Calculated properties

- AuTa5 in C2/m: r²SCAN mean distance from the Au site to its 8 nearest neighbours 2.878 Å